defect chalcopyrite Ga$_2$HgS$_4$ [I-4] / PBEsol / formation energy -0.59 eV per atom
MgLiBi [F-43m] / PBE / formation energy -0.26 eV per atom
HfTiSiGeO8 [Imm2] / PBE (remark: doubtful: it includes the strain energy of another functional's geometry) / formation energy -2.58 eV per atom
VN [F-43m] / LAK / formation energy -0.95 eV per atom; vs observed: VN (cubic, Fm-3m): formation enthalpy -217.1 kJ/mol (298 K)